First-principles data

- BaBi4Sn4O15 [Cmc21], (111) surface: DFT (r2SCAN) (remark: may be polar) surface formation energy 0.96 J/m2
- Na4CaBi2 [R-3m], (0001) surface: r2SCAN+rVV10 surface formation energy 0.33 J/m2